Al6MoTi (C2/m, monoclinic)
functional: EAM (force field)
remark: doubtful: it relaxed to a cell whose proportions differ from the given one's by over 8%
wavenumber of the lowest-lying optical phonon at the Brillouin zone centre (negative if imaginary): 76.01 cm^-1

CuIrBeLi (F-43m, cubic)
functional: PBEsol
wavenumber of the lowest-lying optical phonon at the Brillouin zone centre (negative if imaginary): 180.1 cm^-1

Ag2NiPd (Pmmm, orthorhombic)
functional: EAM (force field)
wavenumber of the lowest-lying optical phonon at the Brillouin zone centre (negative if imaginary): 77.56 cm^-1

ordered Zr0.2Ti0.8N (Immm, orthorhombic)
functional: SevenNet-l3i5 (machine-learned potential)
wavenumber of the lowest-lying optical phonon at the Brillouin zone centre (negative if imaginary): 145.7 cm^-1